SCAN run on BaIrPb (P4/nmm) finished: density of electronic states g(E) within roughly 0.2 eV on either side of the Fermi level = 0.653 states/eV per atom
LAK run on Sc2RuAu (Fm-3m), lattice parameters set to Sc2RuPd values finished: density of electronic states g(E) within roughly 0.2 eV on either side of the Fermi level = 0.547 states/eV per atom, mean Fermi velocity ⟨vF⟩ = 5.955 10⁵ m/s